First-principles data

[HSE06] Li2TlAsI6 (R-3): compression modulus = 11 GPa
[SCAN] Al6P5As (P-4m2): calculated minimum vertical band gap = 1.832 eV
[HSE06] Na2PdH6 (Fm-3m): calculated minimum vertical band gap = 4.672 eV
[PET-OMAD-S (machine-learned potential)] NaAg3HfSe4 (P-43m) (remark: without LO-TO splitting): highest Γ-point phonon frequency = 241 1/cm
[PET-OMat-S (machine-learned potential)] TaRuIrCo (Pmmm): modulus of rigidity (Hill average) = 143.1 GPa, E_VRH = 363.7 GPa, Poisson's ratio (Hill) = 0.271, polycrystalline longitudinal elastic wave velocity v_l = 5.376 km/s, polycrystalline shear wave velocity = 3.012 km/s, Debye characteristic temperature from elastic data = 413.8 K
[HSE06] geikielite (magnesium titanate) (R-3), +1% (11-20) biaxial strain: calculated bandgap = 5.23 eV [measured: unstrained MgTiO3 (R-3): band gap = 3.7 eV (298 K)]
[r2SCAN+D3(BJ)-ATM] spinel CdIn2O4 (Fd-3m), +2% biaxial strain in the (110) plane, other dimensions held: average high-frequency dielectric constant = 4.508, n_avg (long-wavelength limit, mean over directions) = 2.123
[r²SCAN] MoPtAl2 (P4/mmm): volume = 14.6 Å³/atom
[MACE-MPA-0 (machine-learned potential)] CaMg2P2 (P-3m1) (remark: without LO-TO splitting): highest Γ-point phonon frequency = 311 1/cm
[PBEsol] BaPd2Sb (R-3m) (remark: without LO-TO splitting): highest Γ-point phonon frequency = 186 1/cm
[HSEsol] BaSr2ZrAl2O9 (P-3m1): volume = 11.9 Å³/atom
[PBEsol] Rh3Al5 (P4mm): ρ(300 K) = 13.0 μΩ cm
[LDA] Sn2AsSe (R-3m): volume = 24.0 Å³/atom
[r²SCAN] KTlSe3 (Cmc2_1): lattice constant a = 7.614 angstrom, cell length b = 10.49 angstrom, c-axis lattice parameter = 7.596 angstrom, volumetric mass density = 5.258 g/cm^3, mean NN distance = 2.743 angstrom, average distance d_avg from Tl to the 2 nearest atoms = 3.231 angstrom
[HSE06] CuCdZn5Se7 (R3m) (remark: doubtful: it includes the strain energy of another functional's geometry): ΔH_f = -0.72 eV/atom
[PET-OMat-S (machine-learned potential)] Sc3RuGa2Al3 (P-62m): compression modulus = 95 GPa
[PBEsol] tetragonal platinum(II) sulfide (remark: without LO-TO splitting): highest Γ-point phonon frequency = 478 1/cm
[HSE06] Ge3Si2C (Imm2) (remark: doubtful): calculated bandgap = 0.23 eV
[HSE06] Mg4Mn4Si3Ge (I4mm), +1.5% uniaxial strain along [110] (remark: not the ground state): calculated bandgap = 0.00 eV
[MS0] LaYO4 (P1): hole effective mass (harmonic mean over directions) = 1.433 m_0, energy of mixing ΔE_mix (reference states: LaO2 and YO2, both in space group Amm2) = 11.99 meV per atom
[vdW-DF-C09] PtNi2Al (I-4m2): magnetic moment per atom = 0.05 μ_B/atom
[OFR2] ordered Cs0.5K0.5HCl2 (I422): m_e* = 0.45 m_0
[rev-vdW-DF2] Li2TiN2 (P-3m1): volume = 8.9 Å³/atom
[r²SCAN] K2GeSeTe (P2_1/m): volume = 36.5 Å³/atom